DFT results

surface-hydroxylated bixbyite-structured In₂O₃(111) bearing 3.4 bridge-bonded OH per nm², surface In atom (bonded to 6 O; 1.7 Å below the adsorbate-free surface's top heavy atom) beside reacted HCl (split into Cl (on In) and H (on O)), coverage 0.56 per nm² / HSE06 ΔSCF on r2SCAN+rVV10 geometries (remark: its lab check passed, but had no case like this; its calibration, in a metal, may not carry over; other products may be lower) / In 3d5/2 binding energy (referenced to the vacuum level of the adsorbate-free surface, calibrated to one measured line): 448.66 eV
unfunctionalized (101̄0) face of ZnO in the wurtzite structure, In atom (in C2H6In; bonded to 2 C, and to 2 O of the surface) of the adsorbed product of the step InMe3 → InMe2* + Me*, coverage 0.75 per nm² / r2SCAN ΔSCF on r2SCAN+rVV10 geometries (remark: its lab check passed, but had no case like this; its calibration, in a metal, may not carry over; the product may have lower forms) / In 3d5/2 binding energy (referenced to the vacuum level of the adsorbate-free surface, calibrated to one measured line): 449.97 eV